Computed values

hexagonal TiCu3Al2(10-10) (space group #194), slab thickness = 3.5 Å by SG4 -> theoretical band gap 0.00 eV
monoclinic ordered PbS0.2Se0.6Te0.2(010) (space group #8), slab thickness = 8.7 Å by HSE06 hybrid DFT -> theoretical band gap 1.75 eV
Pb3Sn2Se5 (space group Immm), (010) surface, 9.1 Å film by GAM -> theoretical band gap 0.65 eV
Cs3AuGe4 (space group Pmmn) by r2SCAN meta-GGA -> theoretical band gap 1.10 eV